First-principles data

Compound; Symmetry; System; Functional; Remark; Result
near-interface H_i at the GaN(0001)/pseudomorphic Al0.5Ga0.5N interface; -; 5.1 Å into GaN from interface 2, N face (000-1) of GaN against Al0.5Ga0.5N, bonded to 1 N at charge +1 and to 3 Ga at charge -1; r²SCAN; "one site in one model; shallow levels aren't counted; its depth differs with its charge"; "equilibrium trap charge state with the Fermi level at E_v of GaN 1 e; stable charge state at the CBM of GaN -1 e"
Mg3CdTe4; P-43m, #215; K_Cd defect, ordered phase of the alloy; r2SCAN+rVV10 with HSE06 band edges + a polaron self-interaction correction; "not converged with the cell's size; such peaks were too low in GaN; this method missed its lab check on levels"; PL peak position for radiative electron capture by the 0 charge state 1.57 eV
gaseous WCl5(thf); -; name: pentachloro(tetrahydrofuran)tungsten; binary-encounter-Bethe (BEB) theory on G0W0 levels//ωB97X-D3(BJ); not checked against measurements; "total ionization cross section at an incident electron energy of 10 eV 0.163 Å²; total ionization cross section at an incident electron energy of 12 eV 1.23 Å²; total ionization cross section at an incident electron energy of 15 eV 5.49 Å²; total ionization cross section at an incident electron energy of 20 eV 13.7 Å²; total ionization cross section at an incident electron energy of 30 eV 24.9 Å²; total ionization cross section at an incident electron energy of 50 eV 33.7 Å²"
reaction Al(CH3)* → Al* + CH3* on Al-terminated Al3Ti(110) precovered with 10.7 C per nm²; -; cell cross-section 1.4 nm^2; harmonic transition-state theory on rev-vdW-DF2; "this method missed its lab check on clean surfaces' barriers; the surface itself rearranges; the layer has a lower arrangement that the search missed; the saddle has no imaginary mode on a rigid slab; may include a further rebuilding of the surface"; "log10 k_fwd (s⁻¹) at 200 °C 5.2; log10 k_fwd (s⁻¹) at 300 °C 6.4; log10 k_fwd (s⁻¹) at 400 °C 7.2"
bare Mo(110); -; "band of the C-C stretch of CH3 bonded to C (mixed with the rock of CH2 bonded to C and Ru; the higher in wavenumber of 2 such; one mode per cell) at the reacting site after the step Ru(dmbd)(CO)3 → Ru(dmbd)(CO)2* + CO* (dmbd = 2,3-dimethylbutadiene), 1.1 nm² cell"; r2SCAN+rVV10; "such values missed their lab check in r2SCAN+rVV10; the product may have lower forms"; "harmonic wavenumber 915 cm⁻¹; harmonic frequency with H replaced by D 758 cm⁻¹"
single Pt adatom at a close-packed step on the W(110) surface; -; -; transition-state theory on RPBE with r2SCAN+rVV10's prefactor; the same calculation in r2SCAN+rVV10 missed its lab check on barriers; "k_edge per path for hopping along the step foot (T = 25 °C) 370000 s⁻¹; k_edge per path for hopping along the step foot (T = 100 °C) 8.1e+06 s⁻¹; k_edge per path for hopping along the step foot (T = 250 °C) 2.7e+08 s⁻¹; k_edge per path for hopping along the step foot (T = 400 °C) 1.9e+09 s⁻¹"
a free-standing (100) film of 8 cation layers cut from tetragonal (P42/nmc) Hf0.5Zr0.5O2; -; indexed on a 3.6 × 3.6 × 5.2 Å cell, Hf and Zr in alternate planes, with 3 NH3 taken up on each face per 37 Å² cell; r2SCAN+rVV10; "not checked against measurements; some molecules are loosely bound and turn easily; sensitive to the arrangement of H"; magnitude of the vacuum potential step across the slab 0.00 eV
RhCl on the Si-terminated RhSi(011) surface (MnP type, axes b < a < c) with a precoverage of 3.8 Cl per nm²; -; cell cross-section 1.58 nm^2; RPBE//rev-vdW-DF2; "the same calculation in rev-vdW-DF2 missed its lab check on clean surfaces; an adsorbed state may be short-lived"; change in adsorbate binding energy from the clean surface (positive = weakened, negative = strengthened) 0.10 eV
the reaction SiN(CH3)2* → N(CH3)2* + Si* on Ru/Si-terminated CsCl-type RuSi(110) precovered with 6.2 C per nm²; -; 0.97 nm² cell; harmonic transition-state theory on rev-vdW-DF2; "this method missed its lab check on clean surfaces' barriers; the surface itself rearranges; the layer rearranges into a higher form than its reference, and a lower one may exist; an adsorbed state may be short-lived; the saddle has no imaginary mode on a rigid slab; may include a further rebuilding of the surface; the barrier may be too low, as DFT didn't follow the whole path; the saddle is mainly another motion than the bond's breaking"; "log10 k_fwd (s⁻¹) at 200 °C 4.1; log10 k_fwd (s⁻¹) at 300 °C 5.6; log10 k_fwd (s⁻¹) at 400 °C 6.6"
a-Ga-Zn-O (cation ratio Ga:Zn = 1:1); -; O atom (bonded to 1 Ga and 2 Zn at 1.82 to 2.01 Å), sample 6, generated by quenching, no defect introduced; r²SCAN; "such values missed their lab check; a learned potential made the glass"; "¹⁷O quadrupole coupling C_Q (eQV_zz/h) 3.44 MHz; electric field gradient asymmetry parameter 0.41"
bilayer of GaSe-type In2SSe (S-In-In-Se from the bottom) on GaSe-type In2SSe (Se-In-In-S from the bottom) in AbbA AccA stacking; -; stacking written from the bottom layer up, anion sites capitalized; rev-vdW-DF2; "not checked against measurements; sensitive to the choice of valence shells"; "ΔE w.r.t. AbbA BaaB stacking 92.22 meV per unit cell; perpendicular distance between facing atomic planes of neighbouring layers 3.698 angstrom"
gas-phase dissociative electron attachment e⁻ + ScCp2(SiH3) → ScCp(SiH3)⁻ + Cp; -; -; B2GP-PLYP-D3(BJ)//ωB97X-D3(BJ); "not checked against measurements; a ground state's spin is unsure"; thermodynamic threshold (T = 0 K) 4.11 eV